DFT results

## TaSi2 (P3212), neutral Ta vacancy, 27-atom cell, Ta-rich
r2SCAN meta-GGA results
formation energy: 3.68 eV

## Hf2Zr2NbN5 (C2), W_Zr (site 1 of 2), substitution level 1/6
r2SCAN meta-GGA results
substitution energy: 3.77 eV